First-principles data

* Ca$_4$Fe$_9$O$_{17}$ [C2, No. 5]: r²SCAN volume 12 Å³ per atom
* UMoC$_2$(100) slab [Pnma, No. 62], top layer UMo, then C: r²SCAN E$_{vac}$ − E$_F$ 3.5 eV
* cubic CsK$_2$Sb, Cs vacancy, growth conditions giving the lowest defect formation energy: r2SCAN+rVV10 with HSE06 band edges (remark: further charges may be stable) ΔE$_f$(q = -1) with the Fermi energy at the VBM 0.49 eV
* AlV$_3$O$_9$ [C2/c, No. 15]: r²SCAN E_above_hull 7 meV per atom, atomization energy per atom 5.97 eV atom⁻¹, density 2.84 g/cc
* Bi$_2$OS$_2$ [Ibam, No. 72]: HSE06 theoretical energy band gap of an isolated layer 2.29 eV
* MgGa$_2$SiAs$_4$ [I$\bar{4}$2m, No. 121], Li on the Mg site, growth conditions giving the lowest defect formation energy: r2SCAN with HSE06 band edges (remark: further charges may be stable) defect formation energy E^f for a mid-gap Fermi level 0.36 eV
* C-type Y$_2$O$_3$, pair made of Ca on the Y site and a H interstitial: HSE06 total magnetisation (charge state +1) 1 Bohr magnetons, total magnetisation (charge state 0) 0 Bohr magnetons, total magnetisation (charge state -2) 0 Bohr magnetons
* C6H14Cl2Na2O9S2 [C2/c]: r2SCAN+rVV10 E$_{exf}$ 13.1 meV/Å², energy of exfoliation 10 meV per atom, ionization potential (IP) of the isolated layer 6.95 eV, electron affinity of the monolayer 1.26 eV
* ordered ZnSn$_{0.5}$Ge$_{0.5}$N$_2$(001) slab [I$\bar{4}$, No. 82], top layer Sn (out of ZnSn), then 2 N, from the bulk band edges: HSE06 E$_{vac}$ − E$_{VBM}$ 5.8 eV
* orthorhombic perovskite SrSnO$_3$ [Pnma, No. 62], Sr self-interstitial: HSE06 (remark: further charges may be stable) charge-state transition level (2+/+) referenced to the VBM 3.46 eV, charge-state transition level (2+/+) under the CBM 0.08 eV, charge-state transition level (+/0) referenced to the VBM 3.51 eV, charge-state transition level (+/0) under the CBM 0.02 eV
* Mg4Sb2O9 [P-3c1], interstitial O: r2SCAN with HSE06 band edges 300 K emission peak width (FWHM) for capture of a VBM hole by the -2 charge state 0.70 eV
* beta-Si$_3$N$_4$, pair made of C on the N site and O on the N site: HSE06 (remark: C_N–O_N(-2) has rearranged away from the named sites; the host may rearrange around C_N–O_N(-2)) total magnetisation (charge state -2) 0 Bohr magnetons
* Ir$_3$Si$_4$ [Pnma, No. 62], dilute Sb dopant: r²SCAN (remark: it replaces Si; with a chemical potential of -0.45 eV for the replaced atom) solution enthalpy referenced to the pure solute element 1.18 eV
* Sn$_{0.875}$Rh$_{0.125}$S [Pnma, No. 62], randomly substituted solid solution: r2SCAN+rVV10 (remark: The cell didn't keep the structure that is given, since its atoms moved up to 1.4 Å from their sites, so its values are those of a distorted form) volume 24 Å³ per atom
* 3C-SiC, Li on the Si site: DD-RSH-CAM charge-state transition level (+/0) referenced to the VBM 0.55 eV, charge-state transition level (+/0) under the CBM 1.90 eV, charge-state transition level (0/-) referenced to the VBM 1.48 eV, charge-state transition level (0/-) under the CBM 0.98 eV, charge-state transition level (-/2-) referenced to the VBM 1.94 eV, charge-state transition level (-/2-) under the CBM 0.51 eV
* TiNb$_5$Ir$_2$(110) slab [P$\bar{4}$m2, No. 115], top layer half a layer of TiNb, then 2 Nb: r²SCAN E$_{vac}$ − E$_F$ 3.9 eV
* HfVGe [P4/nmm, No. 129], neutral Ge vacancy, Ge-rich conditions: r²SCAN ΔE$_f$ 4.3 eV
* Ba2Y(CO3)2F3 [Pbcn], N on O's site, site 8d at 0.2 0.12 0.86: HSE06 charge-state transition level (+/0) referenced to the VBM 1.25 eV, charge-state transition level (+/0) under the CBM 6.12 eV, charge-state transition level (0/-) referenced to the VBM 3.08 eV, charge-state transition level (0/-) under the CBM 4.29 eV
* Sr3CuPtO6 [C2/c], (001) surface, ending in O over SrCu, from the bulk band edges: HSE06 E$_{vac}$ − E$_{CBM}$ 1.5 eV
* Ba$_3$(PO$_4$)$_2$ [R$\bar{3}$m, No. 166], small electron polaron: r²SCAN trapping energy 0.43 eV, level position below the CBM 1.20 eV, distortion energy E$_{dist}$ 0.77 eV, migration barrier 0.05 eV
* baddeleyite (ZrO$_2$), S on the O site, 4e site, x = 0.43, y = 0.17, z = 0.66, in the growth limit that most favours the defect: r2SCAN with HSE06 band edges (remark: further charges may be stable) ΔE$_f$(q = -2) with the Fermi energy at the VBM 12.41 eV
* orthorhombic BaF$_2$, Li interstitial: HSE06 (remark: further charges may be stable) charge-state transition level (+/0) referenced to the VBM 8.48 eV, charge-state transition level (+/0) under the CBM 0.64 eV
* GaAl7N8 [Cm], neutral Al vacancy, site 4b at 0.33 0.25 0.17, Al-rich: r²SCAN unrelaxed defect formation energy 10.23 eV, Δμ$_{tot}$ 3 Bohr magnetons
* NaCl-type NpP: r²SCAN minimum Np–P interatomic distance 2.88 Å